Computed values

With transition-state theory on PBEsol with r²SCAN+rVV10's prefactor, we obtain for Ru/Mo(211) (single adatom) (remark: the same calculation in r2SCAN+rVV10 missed its lab check on barriers) a surface-diffusion hop rate per path, lowest-barrier direction, 25 °C of 89 s⁻¹, a surface-diffusion hop rate per path, lowest-barrier direction, 100 °C of 11000 s⁻¹, a surface-diffusion hop rate per path, lowest-barrier direction, 250 °C of 2.8e+06 s⁻¹ and a surface-diffusion hop rate per path, lowest-barrier direction, 400 °C of 6.1e+07 s⁻¹.
Calculations on an adsorbed Mo monomer on a pseudomorphic Co double layer on Cu(100) with transition-state theory on r²SCAN+rVV10 with PBEsol's prefactor (remark: not checked against measurements; functionals disagree on its spin; the added element's arrangement is assumed) yield a surface-diffusion hop rate per path, lowest-barrier direction, 25 °C of 470000 s⁻¹, a surface-diffusion hop rate per path, lowest-barrier direction, 100 °C of 9.7e+06 s⁻¹, a surface-diffusion hop rate per path, lowest-barrier direction, 250 °C of 3.1e+08 s⁻¹ and a surface-diffusion hop rate per path, lowest-barrier direction, 400 °C of 2.1e+09 s⁻¹.
Calculations on a single H atom adsorbed on the bare Ta-terminated θ-TaN(0001) surface with transition-state theory on RPBE with rev-vdW-DF2's prefactor (remark: the same calculation in r2SCAN+rVV10 missed its lab check on barriers) yield a surface-diffusion hop rate per path, lowest-barrier direction, 25 °C of 5.2e+07 s⁻¹, a surface-diffusion hop rate per path, lowest-barrier direction, 100 °C of 6.7e+08 s⁻¹, a surface-diffusion hop rate per path, lowest-barrier direction, 250 °C of 1.3e+10 s⁻¹ and a surface-diffusion hop rate per path, lowest-barrier direction, 400 °C of 6.6e+10 s⁻¹.
With transition-state theory on RPBE with r²SCAN+rVV10's prefactor, we obtain for an isolated cobalt adatom on the (110) surface of tantalum subjected to 3% tensile biaxial strain (remark: not checked against measurements; functionals disagree on its spin) a surface-diffusion hop rate per path, lowest-barrier direction, 25 °C of 2000 s⁻¹, a surface-diffusion hop rate per path, lowest-barrier direction, 100 °C of 140000 s⁻¹, a surface-diffusion hop rate per path, lowest-barrier direction, 250 °C of 1.8e+07 s⁻¹ and a surface-diffusion hop rate per path, lowest-barrier direction, 400 °C of 2.6e+08 s⁻¹.
Calculations on an isolated Mo adatom on the bare MgO(100) surface with transition-state theory on rev-vdW-DF2 with r²SCAN+rVV10's prefactor (remark: the same calculation in r2SCAN+rVV10 missed its lab check on barriers; only a scale, as the barrier is under 3 kT) yield a surface-diffusion hop rate per path, lowest-barrier direction, 400 °C of 7.2e+10 s⁻¹.
With transition-state theory on rev-vdW-DF2 with r²SCAN+rVV10's prefactor, we obtain for a single Ir adatom on bare TiC(100) (remark: the same calculation in r2SCAN+rVV10 missed its lab check on barriers) a surface-diffusion hop rate per path, lowest-barrier direction, 25 °C of 7.3e+07 s⁻¹, a surface-diffusion hop rate per path, lowest-barrier direction, 100 °C of 6.3e+08 s⁻¹, a surface-diffusion hop rate per path, lowest-barrier direction, 250 °C of 7.3e+09 s⁻¹ and a surface-diffusion hop rate per path, lowest-barrier direction, 400 °C of 2.9e+10 s⁻¹.
Calculations on Ti/Al(111) (single adatom) with transition-state theory on RPBE with r²SCAN+rVV10's prefactor (remark: the same calculation in r2SCAN+rVV10 missed its lab check on barriers) yield a surface-diffusion hop rate per path, lowest-barrier direction, 25 °C of 8.6e+09 s⁻¹, a surface-diffusion hop rate per path, lowest-barrier direction, 100 °C of 2.8e+10 s⁻¹ and a surface-diffusion hop rate per path, lowest-barrier direction, 250 °C of 1.1e+11 s⁻¹.
Calculations on a single Mo adatom on monolayer MoS2 under 1.5% of biaxial tension with transition-state theory on PBEsol with r²SCAN+rVV10's prefactor (remark: the same calculation in r2SCAN+rVV10 missed its lab check on barriers; the adatom is metastable, as it's lower once it enters or rearranges the surface; assumes that the spin changes freely along the path) yield a surface-diffusion hop rate per path, lowest-barrier direction, 25 °C of 0.030 s⁻¹, a surface-diffusion hop rate per path, lowest-barrier direction, 100 °C of 27 s⁻¹, a surface-diffusion hop rate per path, lowest-barrier direction, 250 °C of 65000 s⁻¹ and a surface-diffusion hop rate per path, lowest-barrier direction, 400 °C of 4.8e+06 s⁻¹.
Calculations on a single W adatom on a pseudomorphic two-layer Ta film on W(110) with transition-state theory on PBEsol with r²SCAN+rVV10's prefactor (remark: not checked against measurements; the added element's arrangement is assumed) yield a surface-diffusion hop rate per path, lowest-barrier direction, 25 °C of 15 s⁻¹, a surface-diffusion hop rate per path, lowest-barrier direction, 100 °C of 2600 s⁻¹, a surface-diffusion hop rate per path, lowest-barrier direction, 250 °C of 930000 s⁻¹ and a surface-diffusion hop rate per path, lowest-barrier direction, 400 °C of 2.4e+07 s⁻¹.
With transition-state theory on r²SCAN+rVV10 with RPBE's prefactor, we obtain for Sn/Co(0001) (single adatom) (remark: this method missed its lab check on barriers; only a scale, as the barrier is under 3 kT) a surface-diffusion hop rate per path, lowest-barrier direction, 250 °C of 8.7e+10 s⁻¹ and a surface-diffusion hop rate per path, lowest-barrier direction, 400 °C of 1.4e+11 s⁻¹.
Calculations on a single Ir adatom on Ir(111) with 25% of the surface-layer atoms replaced by Sn with transition-state theory on r²SCAN+rVV10 (remark: not checked against measurements; the added element's arrangement is assumed) yield a surface-diffusion hop rate per path, lowest-barrier direction, 25 °C of 370 s⁻¹, a surface-diffusion hop rate per path, lowest-barrier direction, 100 °C of 29000 s⁻¹, a surface-diffusion hop rate per path, lowest-barrier direction, 250 °C of 4.2e+06 s⁻¹ and a surface-diffusion hop rate per path, lowest-barrier direction, 400 °C of 6.6e+07 s⁻¹.
Calculations on a single Ni adatom on Ru(0001), with a full layer of H in fcc hollows with transition-state theory on r²SCAN+rVV10 (remark: this method missed its lab check on barriers) yield a surface-diffusion hop rate per path, lowest-barrier direction, 25 °C of 550000 s⁻¹, a surface-diffusion hop rate per path, lowest-barrier direction, 100 °C of 1.2e+07 s⁻¹, a surface-diffusion hop rate per path, lowest-barrier direction, 250 °C of 4.3e+08 s⁻¹ and a surface-diffusion hop rate per path, lowest-barrier direction, 400 °C of 3.1e+09 s⁻¹.
Calculations on an isolated Co adatom on Ni(111) under 1.5% biaxial compressive strain with transition-state theory on r²SCAN+rVV10 with RPBE's prefactor (remark: not checked against measurements; only a scale, as the barrier is under 3 kT) yield a surface-diffusion hop rate per path, lowest-barrier direction, 25 °C of 2.1e+11 s⁻¹, a surface-diffusion hop rate per path, lowest-barrier direction, 100 °C of 3.5e+11 s⁻¹, a surface-diffusion hop rate per path, lowest-barrier direction, 250 °C of 6e+11 s⁻¹ and a surface-diffusion hop rate per path, lowest-barrier direction, 400 °C of 8.2e+11 s⁻¹.
Calculations on a single O adatom on bare tetragonal W2N(001), of the β-Mo2N type with transition-state theory on rev-vdW-DF2 (remark: the same calculation in r2SCAN+rVV10 missed its lab check on barriers; the surface is metastable, as it has a lower form) yield a surface-diffusion hop rate per path, lowest-barrier direction, 25 °C of 19000 s⁻¹, a surface-diffusion hop rate per path, lowest-barrier direction, 100 °C of 890000 s⁻¹, a surface-diffusion hop rate per path, lowest-barrier direction, 250 °C of 7.4e+07 s⁻¹ and a surface-diffusion hop rate per path, lowest-barrier direction, 400 °C of 8.7e+08 s⁻¹.
With transition-state theory on rev-vdW-DF2 with r²SCAN+rVV10's prefactor, we obtain for an isolated Rh adatom on the bare ZrN(100) surface (remark: the same calculation in r2SCAN+rVV10 missed its lab check on barriers; the program warned about an electronic state) a surface-diffusion hop rate per path, lowest-barrier direction, 25 °C of 0.0087 s⁻¹, a surface-diffusion hop rate per path, lowest-barrier direction, 100 °C of 6.3 s⁻¹, a surface-diffusion hop rate per path, lowest-barrier direction, 250 °C of 11000 s⁻¹ and a surface-diffusion hop rate per path, lowest-barrier direction, 400 °C of 740000 s⁻¹.
With transition-state theory on RPBE with r²SCAN+rVV10's prefactor, we obtain for a single C adatom on Ag(111) (remark: the same calculation in r2SCAN+rVV10 missed its lab check on barriers) a surface-diffusion hop rate per path, lowest-barrier direction, 25 °C of 3.8e+10 s⁻¹, a surface-diffusion hop rate per path, lowest-barrier direction, 100 °C of 1.1e+11 s⁻¹ and a surface-diffusion hop rate per path, lowest-barrier direction, 250 °C of 4e+11 s⁻¹.
With transition-state theory on PBEsol, we obtain for an isolated Cu adatom on a pseudomorphic Ir monolayer on Rh(111) (remark: not checked against measurements; the added element's arrangement is assumed) a surface-diffusion hop rate per path, lowest-barrier direction, 25 °C of 5.5e+09 s⁻¹, a surface-diffusion hop rate per path, lowest-barrier direction, 100 °C of 1.8e+10 s⁻¹ and a surface-diffusion hop rate per path, lowest-barrier direction, 250 °C of 7.2e+10 s⁻¹.
With transition-state theory on HSE06//r²SCAN+rVV10 with r²SCAN+rVV10's prefactor, we obtain for a single Cr adatom on H-terminated Si(111) (one H per surface Si atom) (remark: the same calculation in r2SCAN+rVV10 missed its lab check on barriers; the program warned about an electronic state; may depend on the cell and k-mesh; only a scale, as the barrier is under 3 kT) a surface-diffusion hop rate per path, lowest-barrier direction, 250 °C of 1.8e+11 s⁻¹ and a surface-diffusion hop rate per path, lowest-barrier direction, 400 °C of 3.1e+11 s⁻¹.
Calculations on a single O adatom on monolayer WSe2 with transition-state theory on HSE06//r²SCAN+rVV10 with r²SCAN+rVV10's prefactor (remark: the same calculation in r2SCAN+rVV10 missed its lab check on barriers; the saddle lies beneath the surface) yield a surface-diffusion hop rate per path, lowest-barrier direction, 25 °C of 3.3e-29 s⁻¹, a surface-diffusion hop rate per path, lowest-barrier direction, 100 °C of 7.8e-21 s⁻¹, a surface-diffusion hop rate per path, lowest-barrier direction, 250 °C of 2.8e-11 s⁻¹ and a surface-diffusion hop rate per path, lowest-barrier direction, 400 °C of 5.8e-06 s⁻¹.